First-principles data

compound, space group, functional, remark, result
CaSiTeO₆, "P312, no. 149", r²SCAN, -, formation enthalpy -2.3 eV/atom
MgZn2Te3, Cc, "at 0 K, r²SCAN+rVV10", -, maximum clamped Pockels coefficient r^S 3.60 pm/V; max. n³r^S 63.2 pm/V; n³r^S/ε in the optimum orientation (ε ∥ applied field) 6.83 pm/V
K₂NdP₅O₁₅, "Cc, no. 9", r²SCAN, 4f levels left out, theoretical Eg^dir 6.12 eV
ZnIn₂SnO₆, "R3, no. 146", r²SCAN+rVV10, -, theoretical Eg^dir 1.94 eV